* monoclinic NaO6SbTi2 in C2/m: r2SCAN+D3(BJ)-ATM E_form -2.54 eV/atom
* rhombohedral S2Se3Te2Zn7 in R3m: PET-OMAD-S (machine-learned potential) frequency of the lowest Γ-point optical mode (negative values denote imaginary frequencies) 26.40 cm^-1
* trigonal Cd3MgS2Se2 in P3m1: PBEsol frequency of the lowest Γ-point optical mode (negative values denote imaginary frequencies) 30.68 cm^-1
* NaLi3TiS4 in P-43m: r2SCAN (remark: doubtful) CBM effective mass 2.34 m_e
* tetragonal Cu4O4SSc4Se3 in P4mm: optB86b-vdW CBM effective mass 1.75 m_e
* tetragonal PdTi in P4/nmm: PBEsol average DOS within approximately ±0.2 eV of the Fermi level 0.996 states/eV per atom
* orthorhombic Ni4SiY in Cmmm: HSE06 average DOS within approximately ±0.2 eV of the Fermi level 0.415 states/eV per atom
* tetragonal AuCu6Zn in P4/mmm: PBEsol c33 194.1 GPa, c44 79.61 GPa, ν_VRH 0.353, longitudinal sound speed in the polycrystalline material 4.629 km/s, aggregate shear-wave velocity V_S 2.206 km/s, Debye temperature Θ_D from the average sound velocity 319.8 K
* monoclinic Br6Ge2Pb in C2/m: r2SCAN+rVV10 volume per atom 31.4 Å³ per atom
* cubic Cu2PdY in Fm-3m: PBEsol E_form -0.31 eV/atom
* rhombohedral Al3As5BGa in R3m: HLE17 hole effective mass (harmonic mean over directions) 0.149 m_e
* orthorhombic Al3AsGaP3 in Pmm2: DD-r2SCANH computed direct gap E_g,dir 2.451 eV
* Cu4AlSn in F-43m: r2SCAN E_form 0.00 eV/atom
* monoclinic LuNbO4 in C2/m: HSE06 computed band gap 4.90 eV
* tetragonal AgF4H2K in I422: vdW-DF2 frequency of the lowest Γ-point optical mode (negative values denote imaginary frequencies) 61.97 cm^-1
* hexagonal AsC2SeZr4 in P-6m2: PBEsol+SOC average DOS within approximately ±0.2 eV of the Fermi level 0.394 states/eV per atom
* Cu2ZnSnSe3Te in Cm, -1.2% biaxial strain in the (001) plane: PBEsol average DOS within approximately ±0.2 eV of the Fermi level 0.085 states/eV per atom, elastic strain energy 1.461 meV atom⁻¹, mean in-plane stress σ_∥ (positive = tensile) -0.836 GPa
* trigonal CCuNb2S2 in P3m1: PBEsol E_form -0.82 eV/atom
* rhombohedral La2Rh in R-3m: SevenNet-0 (machine-learned potential) (remark: without LO-TO splitting) highest Γ-point phonon frequency 113 cm^-1
* tetragonal Co4GeNb2Si3Ta2 in I-42m: r2SCAN volume per atom 14.7 Å³ per atom
* orthorhombic CdMgSTe in Pmm2, ε_biax = -3% in the (001) plane: r2SCAN d_max from Te to its first coordination shell 2.779 angstrom, out-of-plane strain normal to (001) 4.285 %
* trigonal Li3Lu2S6Sc in P-31m: PBEsol frequency of the lowest Γ-point optical mode (negative values denote imaginary frequencies) 77.25 cm^-1, one-third of the trace of the high-frequency dielectric tensor 6.793, directionally averaged long-wavelength refractive index 2.606, Δn (n_e − n_o) -0.328
* cubic HfInIr2 in Fm-3m: TM E_form -0.60 eV/atom
* orthorhombic Al2Co3Ge in Cmmm: rev-vdW-DF2 (remark: doubtful: it includes the strain energy of another functional's geometry) E_form -0.45 eV/atom
* CsRbHfCl6 in F-43m: MACE-MPA-0 (machine-learned potential) E_form -2.15 eV/atom
* tetragonal Fe2MnRh in I4/mmm: PBEsol (remark: doubtful: the run may have ended in a false, metastable or unconverged electronic or spin state) cell parameter a 3.539 angstrom, unit-cell edge length c 6.994 angstrom, D_calc 10.22 g/cm³, average nearest-neighbor distance 2.488 angstrom
* cubic Hg3MgS4 in P-43m: PBEsol E_form -0.50 eV/atom
* Ti3SnC in Pm-3m: HSEsol average DOS within approximately ±0.2 eV of the Fermi level 0.515 states/eV per atom
* trigonal Ge3SiSn2 in P3m1: LDA E_form 0.08 eV/atom
* rhombohedral CsH5Rb4 in R-3m: r2SCAN static relative permittivity 7.8
* tetragonal Ba2F6Mg in I4/mmm, (001)-plane biaxial strain: +1.5%, cell clamped out of plane: r2SCAN (remark: without LO-TO splitting) highest Γ-point phonon frequency 553 cm^-1
* monoclinic AsB2P in Cm: AFQMC cohesion energy 4.915 eV/atom